LDA run on VMo3S6Se2 (space group No. 156), neutral sulfur on the selenium site (site 1 of 2), 36-atom cell, chemical potentials of the pure elements (remark: doubtful: it includes the strain energy of another functional's geometry) finished: energy of formation = -0.62 eV
PET-OMat-S (machine-learned potential) run on Al2NiCuAg4Te8 (space group No. 5) finished: bulk modulus B = 45 GPa
HSEsol run on MgCa5S6 (space group No. 12), substitutional indium on the calcium site (site 1 of 3), dopant: In, 5% finished: calculated widest band gap in the vicinity of the Fermi level = 1.845 eV, calculated energy gap between occupied and unoccupied states = 0.788 eV, cell spin magnetic moment = 1 Bohr magnetons, maximum spin magnetic moment on a single atom = 0.341 Bohr magnetons
LAK run on (010) Hg2MgSeTe2 surface (space group No. 8), 9.0 Å thick layer finished: valence band maximum below the vacuum level = 5.56 eV
HSE06 run on HgSrO2, (11-20) slab, approx. thickness 12 Å, Mg instead of the outermost Hg finished: calculated minimum direct energy gap = 3.586 eV
r2SCAN run on (100) Cs2GeI4 surface (space group No. 139), 14.5 Å thick layer finished: surface energy γ = 0.15 J m⁻²
PBEsol run on (110) W3GeSi5 surface (space group No. 107), 9.1 Å thick layer finished: electron work function = 4.45 eV
r2SCAN run on Ca5Sr3 (space group No. 166) finished: lattice constant a = 4.073 Å, lattice parameter c = 79.92 Å
HSE06+BSE run on Hg3BeS4 (space group No. 215) finished: median ħω of optical transitions = 4.180 eV
PET-MAD-S 1.6 (machine-learned potential) run on Ir4ZrCaSi4 (space group No. 123), substitutional aluminum on the silicon site (site 2 of 2), 1 in every 16 substituted finished: substitution energy E_sub = 0.57 eV
MACE-MPA-0 (machine-learned potential) run on Ga3Ag8 (space group No. 12) finished: heat of formation = -0.03 eV per atom
MS-B86bl run on AuMg3N (space group No. 221), neutral vacant nitrogen site, calculated in a cell of 40 atoms (remark: doubtful) finished: density of electronic states g(E) within roughly 0.4 eV on either side of the Fermi level = 0.306 states/eV per atom
WC run on β-Al2TiO5 (space group Cmcm), Ta substituting for Ti, 1 in 6 (remark: doubtful: it includes the strain energy of another functional's geometry) finished: substitution energy E_sub = 1.88 eV
HSEsol run on (100) Sn5Mo surface (space group No. 140), 10.7 Å thick layer finished: electron work function = 4.53 eV
PBEsol run on (11-20) AlNiCo2 surface (space group No. 160), 6.4 Å thick layer finished: density of electronic states g(E) within roughly 0.2 eV on either side of the Fermi level = 1.105 states/eV per atom, electron spin polarization in an energy window around EF = -49.28 %, maximum spin magnetic moment on a single atom = 1.847 Bohr magnetons
r2SCAN run on Zr2Hf3Ge3 (space group No. 193), substitutional titanium on the zirconium site, 1 in every 8 substituted finished: substitution energy E_sub = -0.04 eV
PBEsol run on Nb6WPd (space group I4/mmm) finished: bulk modulus B = 206 GPa
PBEsol run on (100) Cu2Rh5Mn surface (space group No. 139), 3.8 Å thick layer finished: density of electronic states g(E) within roughly 0.2 eV on either side of the Fermi level = 1.699 states/eV per atom, electron spin polarization in an energy window around EF = 18.54 %, maximum spin magnetic moment on a single atom = 3.255 Bohr magnetons
r2SCAN+SOC run on (100) Pd2Sc2Ca surface (space group No. 127), 7.8 Å thick layer finished: electron work function = 3.53 eV
PBEsol+SOC run on Zn2Cl3Br (space group No. 25), substitutional selenium on the chlorine site (site 3 of 3), 1 in every 12 substituted finished: cell spin magnetic moment = 0.996 Bohr magnetons, maximum spin magnetic moment on a single atom = 0.499 Bohr magnetons, largest orbital moment magnitude on any atom = 0.039 Bohr magnetons
SCAN+rVV10 run on InSc6N7 (space group No. 139), substitutional carbon on the nitrogen site (site 3 of 4), dopant: C, 14.3% finished: calculated energy gap between occupied and unoccupied states = 0.000 eV
PBEsol run on (100) CrMoNb6 surface (space group No. 139), 4.5 Å thick layer finished: surface energy γ = 2.52 J m⁻²
r2SCAN+D3(BJ) run on (001) SnBaS3 surface (space group No. 62), 14.5 Å thick layer finished: valence band maximum below the vacuum level = 4.92 eV
PBEsol run on Sn4BiTe5 (space group I4/m) (remark: without LO-TO splitting) finished: highest phonon wavenumber at q = 0 (without LO–TO splitting) = 105 1/cm
HSE06 run on Ti2HfCr3N6 (space group No. 156), substitutional nickel on the chromium site (site 1 of 3), 1 in every 12 substituted finished: substitution energy E_sub = 1.04 eV
GW (G₀W₀@r2SCAN) run on In4GaP3Sb2 (space group Imm2) finished: calculated energy gap = 0.46 eV
r2SCAN+D3(BJ) run on V3Cu (space group Cmmm), (010) surface, 5.8 Å film finished: electron work function = 4.53 eV
r2SCAN+D3(BJ)-ATM+SOC run on (100) SnZr2Mg surface (space group No. 139), 6.5 Å thick layer finished: surface energy γ = 1.56 J m⁻²
HSEsol run on (110) NbHf2CN2 surface (space group No. 107), 11.2 Å thick layer (remark: doubtful: it includes the strain energy of another functional's geometry) finished: surface energy γ = 1.72 J m⁻²
PET-OMAD-S (machine-learned potential) run on Y2Pt3PdGa4 (space group C222), Zn substituting for Ga (site 2 of 3), 1 in 12 finished: substitution energy E_sub = 0.35 eV
EAM (force field) run on AgCu6 (space group R-3) finished: VRH shear modulus G = 41.73 GPa, VRH-averaged elastic modulus E = 114.0 GPa, elastic stiffness c11 = 218.7 GPa, elastic stiffness c12 = 114.1 GPa, elastic stiffness c13 = 94.39 GPa, elastic stiffness c33 = 232.8 GPa
HSEsol run on (010) Hg3STe2 surface (space group No. 44), 13.4 Å thick layer finished: calculated minimum direct energy gap = 0.722 eV